Calculated properties

According to rev-vdW-DF2, Ta5VRhSb (Pmm2) has a magnetic moment of 0.07 Bohr magnetons per atom.
According to r²SCAN+rVV10, ReW2S2Se4 (P3m1) (on the lattice of ReTi2S2Se4) has an electronic density of states near the Fermi level (within about 0.2 eV) of 0.182 states/eV per atom.
According to PBEsol+DMFT, orthorhombic Pt2FePd (Imm2, No. 44) has a largest screened d-shell local moment in the paramagnetic phase of 2.788 μB and a maximum short-time (τ = 0) d-shell moment of 2.949 μB.
According to DFT (r2SCAN), monoclinic ordered In0.6Sc0.4N (C2/m, No. 12) has a theoretical density of 6.857 g/cm³, a mean NN distance of 2.278 angstrom, a unit-cell edge length a of 10.71 angstrom, a b-axis length of 3.268 angstrom, a c lattice constant of 7.979 angstrom and a β (conventional cell) of 119.0 °.
According to PET-OMAD-S (machine-learned potential), tetragonal ZnPb4S3Se2 (I4/mmm, No. 139) (remark: without LO-TO splitting) has a highest Γ-point phonon frequency of 326 cm^-1.
According to DFT-PBEsol, orthorhombic CoAg2Ni6Cu6 (Fmm2, No. 42) (at 6 GPa) has an electronic density of states near the Fermi level (within about 0.4 eV) of 0.976 states/eV per atom, a spin polarisation in the vicinity of the Fermi level of -50.34 % and a maximum site-projected spin moment of 1.622 μB.
According to r²SCAN+rVV10, tetragonal YFe2CoC (P4/mmm, No. 123) has a heat of formation of 0.10 eV/atom.
According to BEEF-vdW, orthorhombic Zr2MnRh (Cmmm, No. 65) has an atomic volume of 17.1 Å3/atom.